layered hexagonal phase of GaN with a lutetium cation fraction of 16.7%, constrained to stay flat, clamped to the wurtzite phase's (0001) plane at -2% biaxial strain, one quasi-random Ga40Lu8N48 cell; HSE06 on r2SCAN+rVV10 geometries (remark: not checked against measurements); energy relative to the wurtzite film: 540.9 meV per formula unit
AlN, Al vacancy, charge -3, no free-carrier scattering, averaged over directions; HSE06 (partly with r2SCAN force constants) + T-matrix and Boltzmann transport (remark: the same calculation in r2SCAN missed its lab check on dopants that give free carriers; the defect's scattering is probably a little low; a lower structure may have been missed; this charge state may not be the stable one); κ$_{lat}$(300 K) at a defect concentration of 1×10¹⁷ cm⁻³: 339 W/m-K; lattice component of the thermal conductivity at room temperature with 1 × 10¹⁸ defects per cm³: 331 W/m-K; κ$_{L}$ at room temperature with 1 × 10¹⁹ defects/cm³: 276 W/m-K; lattice heat conductivity for 1 × 10²⁰ defects per cubic centimetre at room temperature: 136 W/m-K; κ$_{ph}$ (T = 300 K, n$_{def}$ = 1 × 10²¹ cm⁻³): 42.7 W/m-K
the reaction Mo(NH3)Cl2* → Mo(HCl)(NH2)Cl* on Mo/N-terminated β-Mo2N(001); rev-vdW-DF2; TS N···H distance (bond cleavage): 1.97 Å; length of the forming Cl-H bond in the transition state: 1.32 Å; modulus of the imaginary harmonic frequency of the transition structure on a rigid slab: 236 cm⁻¹; net charge on the adsorbate at the saddle point (Bader partitioning): -0.43 e; ZPE correction to the forward barrier: -0.16 eV
reaction Rh(MeCp)(chd)(g) → Rh(s) + chd(g) + cyclo[C(CH2)CHCHCHCH](g) + 1/2 H2(g), chd: 1,3-cyclohexadiene; RPBE//rev-vdW-DF2 (remark: this method missed its lab check, putting depositions too far uphill); E$_{elec}$(products) − E$_{elec}$(reactants): 1.11 eV; reaction free energy at 200 °C with each gas at 1 bar: -0.22 eV; reaction free energy at 300 °C with each gas at 1 bar: -0.46 eV; reaction free energy at 400 °C with each gas at 1 bar: -0.69 eV
monoclinic HfO$_{2}$, (N$_\text{i}$ + N$_\text{i}$) complex, charge +2, at a 3-fold site of O, C1 symmetry, local vibrational mode: the 2nd highest of 4; DFT-r2SCAN; fractional contribution to the mode's kinetic energy from the defect's other nitrogen atom: 0.66; mode kinetic energy fraction on O at 1.31 Å from the defect's N: 0.29; KE(N)/KE(mode) for one of the defect's two N atoms: 0.02
gaseous indium triiodide (InI3), In atom (bonded to 3 I), isolated molecule; HSE06 ΔSCF on r2SCAN+rVV10 geometries (remark: its lab check passed, but lacked some of these elements; its calibration, in a metal, may not carry over); In 3d5/2 core ionization energy (vacuum-level reference, calibrated using one measured peak): 452.47 eV
Si, Mo$_\text{Si}$, charge -1, spin 1/2, about D2d symmetry, nucleus: Si with 3 Si at 2.35 to 2.36 Å and 1 Mo at 2.41 Å, 2.41 Å from the atom with the most spin, mean of 4 alike; DD-PBE0 on HSE06 geometries; net unpaired spin inside the atomic Voronoi polyhedron: 0.008 electrons
amorphous form of InGaZnO$_{4}$, O atom (bonded to 1 In and 2 Ga at 1.84 to 2.16 Å), defect-free, quenched sample 2; LAK on r2SCAN geometries (remark: such values missed their lab check; a learned potential made the glass); nuclear quadrupole coupling constant C_Q of ¹⁷O: 4.56 MHz
the gas-phase reaction BH2(NEt2) → BH3 + EtN=CHMe; PBE0-D3(BJ) (remark: not checked against measurements); heat of reaction at 298 K (ΔH, negative if exothermic): 247.3 kJ mol⁻¹; reaction entropy ΔS$_{r}$ (298 K, 1 bar): 165 J/(mol K)
adsorbate-free Cu (111) facet, surface Cu atom (bonded to 9 Cu, and to Cl of the adsorbate; level with the adsorbate-free surface's top heavy atom; one of 6 alike) beside reacted SO2Cl2 (split into O2S (on Cu) and 2 × Cl (on Cu)), coverage 1.14 per nm²; r2SCAN+rVV10 (remark: other products may be lower); lower end of the Cu–Cu bond-length range: 2.50 Å; longest Cu–Cu bond length: 2.60 Å; r(Cu_surf–Cl_ads): 2.39 Å
the reaction SiI2CH2CHCH2* → CH2CHCH2* + SiI2* on Ni-terminated δ-Ni2Si(100) (axes b < a < c); r2SCAN+rVV10//rev-vdW-DF2 (remark: the same calculation in rev-vdW-DF2 missed its lab check); energy barrier for the surface reaction from the adsorbed initial state: 0.98 eV
gas-phase reaction MoF5Cl → MoF5 + Cl; a collision-limit estimate on PBE0-D3(BJ) (remark: not checked against measurements); upper bound on log10(k∞/s⁻¹) at 200 °C: -4.4; upper bound on log10(k∞/s⁻¹) at 300 °C: -0.6; upper bound on log10(k∞/s⁻¹) at 400 °C: 2.1
isolated slab with 6 metal-atom layers built from bulk P21/c ZrO$_{2}$ in the (001) orientation, with 2 H2O taken up on each face per 27 Å² cell; r2SCAN+rVV10 (remark: not checked against measurements; sensitive to the arrangement of H; the k-mesh can miss a band edge); ionisation energy (mean of both faces): 6.46 eV; mean of the top- and bottom-surface EAs: 2.24 eV; calculated band gap E$_{g}$ (counting any surface states): 4.23 eV
the intermediate in the aqueous oxidation of the Si-Si bond of Si(SiH3)2(OH)-SiH3 (a cluster model of silicon) by HO2⁻, 2 further explicit waters, etchant at 1 mol/L, multistep oxidation; at this point: adduct; B3LYP-D4/C-PCM; length of the Si–Si bond to the leaving group: 2.482 Å
NH$_{2}$- and NH-covered beta-phase Si$_{3}$N$_{4}$(0001) (6.0 and 6.0 per nm², respectively), adsorbed product of the step N-Zr(NMe2)3* + NH3 → N-Zr(NH2)(NMe2)2* + HNMe2 (earlier: Zr(NMe2)4 binds at N-H and loses NMe2 as HNMe2), coverage 0.67 per nm²; r2SCAN on r2SCAN+rVV10 geometries (remark: the product may have lower forms); ΔE$_{vac}$ (adsorbate-covered minus adsorbate-free surface): 0.57 eV
monoclinic As$_{2}$Se$_{3}$ (space group P2$_{1}$/c), P$_\text{i}$; r2SCAN+rVV10 with HSE06 band edges (remark: a lower state may be missing; a charge may not be stable); no-phonon line energy for electron trapping by the defect in charge state 0: 1.14 eV
hexagonal Zr$_{4}$Al$_{3}$ (space group P6/mmm), 0.2 at.% excess Zr; r2SCAN + dilute-defect thermodynamics (remark: this method missed its lab check on diffusion in compounds; a lower path may exist; uses lower magnetic states in which it wasn't relaxed); total effective activation energy Q$_{c}$ for diffusion parallel to the c axis by the Zr antisite/vacancy defect pair at 300 °C, sum of formation and migration terms: 6.26 eV; effective diffusion activation energy parallel to c at 300 °C, divacancy mechanism, including formation and migration terms: 6.30 eV
NiCl$_{2}$(10$\bar{1}$4), reaction Ni(acac)* + Cl* + Hacac(g) → Ni(acac)2* + HCl(g) at a top Ni atom (originally bonded to 5 Cl), 1.44 nm² cell; HSE06-D3(BJ)//r2SCAN+rVV10 (remark: not checked against measurements); ligand-uptake reaction energy: 0.33 eV
*CH$_{3}$C(CH$_{2}$)OH → *CH$_{3}$C(CH)OH + *H on CoSi$_{2}$(111) (Si-terminated); harmonic transition-state theory on r2SCAN+rVV10//rev-vdW-DF2 (remark: the same calculation in rev-vdW-DF2 missed its lab check on barriers); log10 k$_{fwd}$ (s⁻¹) at 200 °C: 9.5; log10 k$_{fwd}$ (s⁻¹) at 300 °C: 10.0; log10 k$_{fwd}$ (s⁻¹) at 400 °C: 10.4; log10(k$_{rev}$/s⁻¹) at 300 °C, per site at unit coverages: 6.1; log10 of the reactive sticking coefficient at 300 °C: 0.0
NbRh (space group Pmma); DFT-r2SCAN (remark: not checked against measurements; the lattice has imaginary phonons at 295 K in one or more functionals); specific Sharvin conductance, (001) plane: 0.902 ×10¹⁵ S/m²; specific Sharvin conductance, (100) plane: 0.703 ×10¹⁵ S/m²; specific Sharvin conductance, (010) plane: 0.969 ×10¹⁵ S/m²; specific Sharvin conductance, (110) plane: 0.976 ×10¹⁵ S/m²; specific Sharvin conductance, (101) plane: 0.893 ×10¹⁵ S/m²; specific Sharvin conductance, (011) plane: 1.03 ×10¹⁵ S/m²
Al(CH$_{3}$) adlayer on the W(110) surface, 1.14 nm² cell; rev-vdW-DF2 (remark: a forced packing, past saturation); Φ at 11.4 adsorbates per nm²: 4.57 eV; mean Bader charge per adsorbate at 11.4 per nm²: 0.61 e; Φ at 12.3 adsorbates per nm²: 4.20 eV; mean Bader charge per adsorbate at 12.3 per nm²: 0.66 e
vacant O site in amorphous In–Ga–Zn oxide (In:Ga:Zn = 4:2:3), mean over O sites bonded to 1 Ga + 2 Zn; DFT-r2SCAN (remark: a learned potential made the glass; not checked against measurements); site energy relative to the O-site mean in charge state +2: -0.12 eV
amorphous indium-gallium oxide (1:1 In:Ga), In atom (bonded to 5 O at 2.04 to 2.25 Å), defect-free, quenched sample 4; HSE06 on r2SCAN geometries (remark: such values missed their lab check, which had only other elements; a learned potential made the glass); ¹¹⁵In quadrupolar coupling constant C_Q: -359 MHz
gas-phase reaction BF3 + H2S → BF2(SH) + HF; ωB97M(2)//PBE0-D3(BJ) (remark: not checked against measurements; the barrier from the reactants' complex may be much higher); one-step activation enthalpy at 298 K relative to the separated reactants: 126.2 kJ mol⁻¹